Calculated properties

When Cd2HgBeS4 (R3m) is calculated with PBEsol, the E_f is -0.5 eV atom⁻¹.
When SrNi₂Sb₂ (P3̄m1, #164) is calculated with HSE12s, the frequency of the lowest Γ-point optical mode (negative values denote imaginary frequencies) is 49.09 cm-1.
We ran PET-MAD-S 1.6 (machine-learned potential) on Hf₂Al (P6̄2m, #189) (remark: without LO-TO splitting) and found that its highest-frequency Γ mode without LO–TO splitting is 336 cm-1.
We ran AM05 on WMo₂Pt (P4/mmm, #123) and found that its mean density of states in a window of roughly ±0.2 eV centred on EF is 0.807 states/eV per atom and its mean Fermi speed is 6.029 10⁵ m/s.
We ran DD-r²SCANH+SOC on InSbS₃ (Cmc2₁, #36) and found that its calculated Eg^dir is 1.865 eV.
When Cd₂InPN₄ (Pmn2₁, #31) is calculated with PBEsol, the Debye characteristic temperature from elastic data is 423.7 K.
We ran HSE06+D3(BJ) on Zr3STe3Se2 (P1) and found that its atomic volume is 26 A^3/atom.
When Li₃SbSe₂S₂ (Fmm2, #42) is calculated with PBEsol (remark: doubtful), the electron effective mass m* is 0.70 m_e.
We ran PBEsol on Ag₂Rh₅ (I4/mmm, #139) (+3% uniaxial strain along [001]) (remark: without LO-TO splitting) and found that its highest-frequency Γ mode without LO–TO splitting is 230 cm-1.
We ran PBEsol on In₂Al₂N₃As (Pm, #6) and found that its E_f is -0.4 eV atom⁻¹.
When CdZn₄O₅ (I4/mmm, #139) is calculated with HSE06, the calculated Eg is 1.4 eV.
We ran r2SCAN on SrCaZn (P4/nmm, #129) and found that its mean density of states in a window of roughly ±0.2 eV centred on EF is 1.073 states/eV per atom.
When wurtzite-derived Mg₂PN₃ (+0.5% uniaxial strain along [001]) is calculated with HSE06, the calculated Eg^dir is 5.829 eV.
We ran MACE-MPA-0 (machine-learned potential) on TaMoCo₂ (Cmmm, #65) and found that its frequency of the lowest Γ-point optical mode (negative values denote imaginary frequencies) is 47.28 cm-1.
We ran HSE06 on Ca₃Mn₂O₅ (Immm, #71) and found that its mean density of states in a window of roughly ±0.4 eV centred on EF is 0.093 states/eV per atom, its spin polarisation near the Fermi level is 16.01 % and its highest spin magnetic moment among all atomic sites is 3.225 μ_B.
When Li₂MgHgF₆ (R3, #146) is calculated with r2SCAN, the lattice constant a is 5.228 Å, the cell length c is 14.03 Å, the density ρ is 5.290 g/cm3, the average distance from each atom to its closest neighbor is 1.964 Å, the shortest Hg–neighbor distance in the first coordination shell is 2.227 Å and the longest Hg–X distance (X = first-shell neighbor) is 2.411 Å.
We ran PBEsol on Ga4TeS3Se2 (Cm) and found that its atomic volume is 26 A^3/atom.
When BaPb3O4 (I4mm) (on the lattice of SrPb3O4) is calculated with DD-RSH-CAM, the calculated Eg^dir is 3.833 eV.
When InAlBP3 (Cm) (+1.2% uniaxial strain along [010]) is calculated with PBEsol, the longest Al–X distance (X = first-shell neighbor) is 2.370 Å and the average Poisson strain is -0.229 %.
We ran MS-PBEl on tantalum diarsenide (TaAs₂) (P6₂22, #180) (at 10 GPa) and found that its atomic volume is 16 A^3/atom.
When Sc₂NiAg (P4/mmm, #123) is calculated with PBEsol, the calculated Eg is 0.0 eV.
We ran SevenNet-0 (machine-learned potential) on Ca₂MgNAs (P4/mmm, #123) and found that its E_f is -1.0 eV atom⁻¹.
When Zr2SnPtSe4Te4 (Cm) is calculated with LDA (remark: doubtful: it includes the strain energy of another functional's geometry), the E_f is -0.7 eV atom⁻¹.
We ran HISS on MgGeF₄ (Amm2, #38) and found that its calculated Eg is 5.8 eV.